formula & space group & case & functional & electron affinity χ [eV] \\
\hline
CsI3 & Pnma & (001) surface, 5.2 Å film & HSE06@PBE & 3.7 \\